Calculated properties

Task: estimate the r2SCAN on r2SCAN+rVV10 geometries result for a surface Ti atom (bonded to 5 N and H; 0.1 Å below the adsorbate-free surface's top heavy atom) beside the adsorbed product of the step Si2H6 → SiH3* + SiH3* on pristine TiN(100) (areal coverage of 0.86 per square nanometer) (remark: the product may have lower forms).
Answer: initial-state Bader charge of Ti (no core hole) 1.78 e and atoms-in-molecules (AIM) charge on Ti with the core vacancy present and its charge counted 1.40 e

Q: What does r2SCAN+rVV10 give for Cr adsorbed on free-standing monolayer 1T-HfS₂ (remark: such values missed their lab check)?
A: The (2+/+) charge transition level above the VBM is 0.13 eV, the (2+/+) charge transition level below the CBM is 1.49 eV, the ε(+2/+1) vs. vacuum is -6.58 eV, the (+/0) charge transition level above the VBM is 1.34 eV, the donor ionization energy (+/0) is 0.29 eV and the ε(+1/0) vs. vacuum is -5.37 eV.